First-principles data

PBE run on Co3Ni2Si10 (C2/m), Al substituting for Si (next to 2 Co and 2 Ni), 5% Al finished: unit-cell parameter a = 12.64 Å, cell parameter along the b axis = 3.816 Å, c lattice constant = 9.333 Å, mean dopant-site bond length (CN = 4) = 2.393 Å, relative change in mean atomic volume = 0.731 %
PBE run on HfZrNbN3 (100) (P2_1/m), slab thickness = 11.2 Å finished: surface energy γ = 2.37 J/m^2
PBEsol run on BN, substitutional C on the N site (C_N) in a sheet, site fraction 1/16 finished: ionization potential = 5.58 eV
r2SCAN run on Cd4ZnTe5 (11-20) (R3m), slab thickness = 4.5 Å finished: calculated lowest direct bandgap = 2.435 eV; vs lab value: Cd0.8Zn0.2Te (alloy, F-43m): optical gap = 1.57 eV (300 K, transmission cut-on energy, optical transmission)